Simulation summary

crystal & space group & case & theory & result \\
\hline
AuPt & R$\bar{3}$m & - & LDA (VWN) & N(E) within ~0.2 eV of E$_F$ 0.612 states/eV per atom; mean Fermi velocity ⟨v$_F$⟩ 6.277 10⁵ m/s \\
MoVZr & P3m1 & in the unit cell of ZrNbMo & r2SCAN & N(E) within ~0.2 eV of E$_F$ 1.186 states/eV per atom; mean Fermi velocity ⟨v$_F$⟩ 2.915 10⁵ m/s; Drude ħω_p (rms average over x, y and z) 4.305 eV; free-carrier plasma energy in the ab plane 3.605 eV; ω$_p$ ∥ c 5.441 eV; ρ$_{0λ}$ averaged over transport directions 9.540 10⁻¹⁶ Ω m² \\
D1a Ni$_4$Mo & - & - & LDA & N(E) within ~0.2 eV of E$_F$ 0.987 states/eV per atom \\
InHfTaC & P$\bar{3}$m1 & in the unit cell of TaNbInC & HSE06 & N(E) within ~0.2 eV of E$_F$ 0.203 states/eV per atom \\
In$_5$Li & P4/mmm & - & MS-B86bl & N(E) within ~0.2 eV of E$_F$ 0.452 states/eV per atom \\
SnPd & Cmcm & - & HSE06 & N(E) within ~0.2 eV of E$_F$ 0.268 states/eV per atom; mean Fermi velocity ⟨v$_F$⟩ 9.950 10⁵ m/s \\
Au$_5$Ta & C2/m & - & r²SCAN+D3(BJ)-ATM & N(E) within ~0.2 eV of E$_F$ 0.414 states/eV per atom \\
PtRu$_2$ & P6$_3$/mmc & - & HSE06 & N(E) within ~0.2 eV of E$_F$ 0.902 states/eV per atom \\